Compound	Symmetry	Case	Functional	Remark	Result	experiment
Fe4Co3Ni	Cmmm, no. 65	-1.5% biaxial strain in the (001) plane	LDA	-	DOS near EF (about ±0.2 eV) 0.963 states/eV per atom; degree of spin polarisation around EF -60.27 %; largest atomic spin magnetic moment 2.612 μB; energy relative to the unstrained structure 6.271 meV atom⁻¹; half-trace of the in-plane stress tensor (compression negative) -6.191 GPa	-
CdMn2GeO6	P-3m1, no. 164	on the lattice of CdMn2SiO6	PBEsol	-	avg. NN distance rNN 1.909 Å; mean Ge-site bond distance (CN = 8) 2.096 Å	-
Al4NPAs2	Cm	-	r2SCAN	-	mean atomic volume 18.5 Å3/atom	-
EuRu2GaAs	I4mm, no. 107	+0.75% biaxial strain in the (001) plane	MACE-MPA-0 (machine-learned potential)	-	mean atomic volume 19.2 Å3/atom	-
TiV3O8	P2/m, no. 10	at 15 GPa	r2SCAN	-	a 4.386 Å; unit-cell parameter b 2.826 Å; c-axis lattice parameter 9.098 Å; mass density 4.840 g/cm3; avg. NN distance rNN 1.879 Å; shortest O nearest-neighbour distance 1.846 Å	-
HfCrC2	P4/mmm, no. 123	-	PBEsol	not the ground state	mass density 10.06 g/cm3; avg. NN distance rNN 2.152 Å; a 3.124 Å; c-axis lattice parameter 4.305 Å; mean Cr-site bond distance (CN = 6) 2.190 Å	-
YCd3Si2	P6/mmm, no. 191	-	PBEsol	-	mass density 6.397 g/cm3; avg. NN distance rNN 2.878 Å; a 5.606 Å; c-axis lattice parameter 4.599 Å; mean Cd-site bond distance (CN = 8) 2.808 Å	-
HfSTe	-	nanosheet, +0.5% biaxial strain in its plane	WC	doubtful	DOS near EF (about ±0.2 eV) 0.172 states/eV per atom	-
In8Te3Se3S2	Pm, no. 6	+1% biaxial strain in the (001) plane	r²SCAN+D3(BJ)	-	mean atomic volume 31.5 Å3/atom	-
Fe2Ni	P-3m1, no. 164	+2% biaxial strain in the (0001) plane	WC	-	total magnetic moment per atom 1.96 μB/atom	-
TiAl	P4/nmm, no. 129	-	r2SCAN	-	theoretical energy gap 0.00 eV	TiAl (phase not stated): band gap 0 eV (metallic, no gap)
wurtzite GaSb	P6_3mc, no. 186	-	PET-OMat-S (machine-learned potential)	-	bulk modulus K 44 GPa	GaSb (zincblende, F-43m): bulk modulus 56.3 GPa